4H-silicon carbide in P6_3mc, #186, nearest-neighbor H_i–Ga_Si pair, at the k site of Si, total magnetic moment 1 μ_B for q = -1 and 0 μ_B for q = -2 | DFT (r2SCAN) (remark: one charge is never the lowest (negative U); the pair isn't bound at some charges; such values missed their lab check) | emission width at 0 K (electron capture at charge -1) 0.52 eV | emission width at 0 K (hole capture at charge -2) 0.43 eV
wurtzite aluminum nitride, Mg_Al defect, total magnetization (μB): 1 for q = 0, 0 for q = -1 | DD-r2SCAN (remark: such values missed their lab check) | emission width at 0 K (electron capture at charge 0) 0.62 eV
alpha-Al2O3 in R-3c, Li on Al's site, net spin 1 μB at charge +1 and 0 μB at charge 0 | DD-r2SCAN (remark: such values missed their lab check) | emission width at 0 K (electron capture at charge +1) 0.84 eV
monoclinic hafnia in P2_1/c, #14, nearest-neighbor H_i–W_Hf pair, total magnetization (μB): 1 for q = -2, 0 for q = -3 | hybrid DFT (HSE06) (remark: the host also self-traps holes; such values missed their lab check) | emission width at 0 K (hole capture at charge -3) 0.48 eV